At the r²SCAN+rVV10 level, KNaMgSnSe4 [P422] shows a density of 4.18 g/cm³ and a cohesive energy of 3.37 eV/atom.
According to r²SCAN, ordered Mg0.5Zn0.5HfAl4 [Pmmm] has a density of 5.47 g/cm³, an energy above competing phases of 51 meV/atom, a cohesive energy of 3.98 eV/atom and a states at Fermi level of 0.36 per eV per atom.
At the r²SCAN level, Pt6Sn5 [C2/c] shows a density of 13.50 g/cm³, an energy above competing phases of 56 meV/atom, a cohesive energy of 5.09 eV/atom and a states at Fermi level of 0.36 per eV per atom.
According to r²SCAN+rVV10, ZnGa3As3Te [R3m] has a density of 5.46 g/cm³ and a cohesive energy of 3.21 eV/atom.
According to r²SCAN, Sr4Ru2O9 [P321] has a density of 5.30 g/cm³, an energy above competing phases of -50 meV/atom and a cohesive energy of 5.34 eV/atom.
According to r²SCAN, LaAs2P3 [P2_1/m] has a density of 4.70 g/cm³, an energy above competing phases of 11 meV/atom and a cohesive energy of 3.96 eV/atom.
According to r²SCAN, HfSi2P4 [R3m] has a density of 4.05 g/cm³, an energy above competing phases of 106 meV/atom and a cohesive energy of 4.61 eV/atom.
At the r²SCAN level, RbCaAgSnO4 [P2_1/m] shows a density of 5.54 g/cm³, an energy above competing phases of 36 meV/atom and a cohesive energy of 4.37 eV/atom.
According to r²SCAN+rVV10, InNbMoO7 [Pca21] has a density of 5.67 g/cm³, an energy above competing phases of 64 meV/atom and a cohesive energy of 5.85 eV/atom.
At the r²SCAN level, LiAg3Te2 [P21/c] shows a density of 7.10 g/cm³, an energy above competing phases of 53 meV/atom and a cohesive energy of 2.77 eV/atom.
According to r²SCAN, Mo3Co2Si3 [Pm] has a density of 8.16 g/cm³, an energy above competing phases of 85 meV/atom, a cohesive energy of 5.39 eV/atom and a states at Fermi level of 0.52 per eV per atom.
At the r²SCAN+rVV10 level, TlMoO3 [Pm-3m] shows a density of 9.25 g/cm³, an energy above competing phases of 88 meV/atom, a cohesive energy of 5.11 eV/atom and a states at Fermi level of 0.23 per eV per atom.